Calculated properties

| compound | symmetry | case | theory | remark | result |
|---|---|---|---|---|---|
| MnAg8Cu2 | C2/m, no. 12 | - | DFT-HSE06 | doubtful: it includes the strain energy of another functional's geometry | heat of formation 0.1 eV/atom |
| V3Cr2(001) slab | I4/mmm, no. 139 | 7.3 Å film | BEEF-vdW | - | γ_surf 2.7 J/m² |
| niobium monosulfide | P3m1, no. 156 | Sn_{Nb}, 1 in 18 | DFT-PBEsol | - | substitutional energy 3.6 eV |
| Sc4Pt2PdCu | R-3m | - | DFT-r2SCAN | - | density of states within about 0.4 eV of the Fermi energy 0.599 states/eV per atom |
| MnPd4 | I4/m | (001) surface, 3.9 Å film | DFT-r2SCAN | not the ground state | γ_surf 1.7 J/m² |
| NbWS3Te | Pm, no. 6 | neutral V_{Nb}, 36-atom cell | HSE06+D3(BJ) | - | density of states within about 0.4 eV of the Fermi energy 0.306 states/eV per atom |
| Mg2SiO4 | Fd-3m | Cd substituting for Si, 25% Cd | r2SCAN+rVV10 | - | net spin magnetisation per cell 2 μB; maximum local spin moment 0.424 μB |
| SrNiCu2(10-10) slab | R-3m, no. 166 | 5.9 Å film | WC | - | work function φ 2.9 eV |
| LaAg5 | F-43m, no. 216 | neutral Ag_{La}, 24-atom cell | r2SCAN+D4 | - | density of states within about 0.4 eV of the Fermi energy 0.421 states/eV per atom |
| MoCr2 | P63/mmc | neutral Cr-on-Mo antisite, 36-atom cell | r2SCAN+rVV10 | - | density of states within about 0.4 eV of the Fermi energy 1.166 states/eV per atom; spin polarization near the Fermi level 1.99 %; net spin magnetisation per cell 3.895 μB; maximum local spin moment 2.854 μB |
| Ta2Pd3 | I4/mmm, no. 139 | - | SevenNet-l3i5 (machine-learned potential) | - | heat of formation -0.3 eV/atom |
| Ag2SnSSe2 | Cmc21 | - | PET-MAD-S 1.6 (machine-learned potential) | - | wavenumber of the lowest-lying optical phonon at the Brillouin zone centre (negative if imaginary) 22.09 1/cm |
| Hf2BTe | R-3m | neutral Te-on-B antisite, 28-atom cell, from the pure elements | DFT-HSE06 | doubtful: it includes the strain energy of another functional's geometry | defect formation enthalpy ΔHf 0.9 eV |
| Lu8O8H7F | R3m | - | r2SCAN+rVV10 | - | hole effective mass (harmonic mean over directions) 1.180 mₑ; LuOF–LuOH mixing energy (R-3m endmembers as reference) 4.611 meV/atom |
| TaSn2 | P6222 | (0001) surface, 9.8 Å film | DFT-r2SCAN | - | density of states within about 0.2 eV of the Fermi energy 0.913 states/eV per atom |
| Au7Ag5 | C2/m, no. 12 | - | r2SCAN+rVV10+SOC | doubtful | density of states within about 0.4 eV of the Fermi energy 0.247 states/eV per atom |
| InWO4F | C2/m, no. 12 | neutral V_{W}, 42-atom cell | mBEEF | doubtful | calculated largest spacing between adjacent energy levels near the Fermi level 1.064 eV |
| Rb2NaMnO4 | P2_1/m, no. 11 | - | DFT-PBEsol | - | maximum local spin moment 1.444 μB |
| PtPd5As | P4/mmm, no. 123 | - | DFT-r2SCAN | - | a-axis length 3.953 angstrom; unit cell dimension c 7.008 angstrom |
| NaO2Cl(100) slab | C2/c, no. 15 | 8.7 Å film | DFT-HSE06 | - | EA 1.5 eV |
| TiV5 | Cmmm, no. 65 | - | rVV10 | - | calculated energy gap 0.0 eV |
| Sr2ZnNAs | P21/m | (010) surface, 6.0 Å film | DFT-HSE06 | - | calculated minimum direct band gap 1.300 eV |
| TiPt6Ga | P4/mmm | neutral Pt vacancy (next to 4 Ga and 8 Pt), 32-atom cell | r2SCAN+SOC | - | density of states within about 0.4 eV of the Fermi energy 0.473 states/eV per atom |
| BaAgF6 | R-3m, no. 166 | - | BLYP | - | cell volume per atom 16 Å³/atom |